Calculated properties

Calculations on the elementary step SiH4(ads) + Cl(ads) → SiH3(ads) + HCl(ads) on NiSi(111) (Ni/Si termination) precovered with 6.9 Cl atoms/nm² (simulation cell of 1.16 nm² in the surface plane) with harmonic transition-state theory on r2SCAN+rVV10//rev-vdW-DF2 (remark: the same calculation in rev-vdW-DF2 missed its lab check on clean surfaces' barriers; the layer rearranges into a higher form than its reference, and a lower one may exist; the surface itself rearranges; DFT didn't follow the whole path) yield a log10 of the forward rate constant in s⁻¹ at 200 °C, per site at unit coverages of -2.7, a log10 of the forward rate constant in s⁻¹ at 300 °C, per site at unit coverages of -0.2 and a log10 of the forward rate constant in s⁻¹ at 400 °C, per site at unit coverages of 1.7.

Calculations on Sc- and W-codoped o-ZrO2 (Pca2₁), Sc at 6.25% and W at 3.12% of the cation sublattice (fully relaxed, one Zr29Sc2WO64 special quasirandom structure (SQS), single-domain, x_1 along the long axis and x_3 along P, with P referenced to fluorite) with r2SCAN+rVV10 yield a clamped-ion e33 of 0.66 C m⁻², an internal-strain part of the piezoelectric stress constant e33 of -2.43 C m⁻² and a clamped-ion component C33 of the elastic tensor of 425 GPa.

Calculations on platinum incorporated on the aluminum sublattice in cubic ordered AlSb0.75As0.25 (P-43m) (ordered alloy, under the most favorable growth conditions for the defect, Δμ_Pt = -1.91 eV and Δμ_Al = -0.48 eV relative to the elemental phases) with r2SCAN+rVV10 with HSE06 band edges (remark: the defect may not keep this charge in a larger cell; not checked against measurements) yield an E_f(q = +2, E_F = E_VBM) of 3.13 eV.

With r2SCAN+rVV10, we obtain for gadolinium- and germanium-doped Pca2_1 Hf0.5Zr0.5O2 with the two dopants on 6.25% and 3.12% of the cation sites respectively and 1.56% of the O sites vacant for charge compensation (no applied stress, one SQS realization with cell contents Zr15Hf14Gd2GeO63) an average Born effective charge of Gd of 4.06 e, an average Born effective charge of Hf of 5.23 e, an average Born effective charge of Zr of 5.30 e, an average Born effective charge of Ge of 3.99 e and an average Born effective charge of O of -2.62 e.